DFT results

With r²SCAN, we obtain for CaYbCo₄Ge₄ (Cmmm, no. 65) a mass density of 7.824 g cm⁻³, a mean nearest-neighbour distance of 2.462 Å, an a of 5.551 Å, a b of 10.19 Å, a c of 5.550 Å and an average distance from Yb to its 16 nearest neighbors of 3.146 Å.

Calculations on MgFePt₂ (P4/mmm, no. 123) with rVV10 yield an average volume per atom of 15.2 Å³ per atom.

With GGA-PBEsol, we obtain for Sc₂SiO₅ (Cmc2₁, no. 36) a formation energy per atom of -3.28 eV atom⁻¹.

With MACE-MPA-0 (machine-learned potential), we obtain for white tin (Sn) (+1.6% biaxial strain parallel to (100), zero out-of-plane strain) a min. optical phonon freq. at Γ (imag. as negative) of 46.19 cm^-1.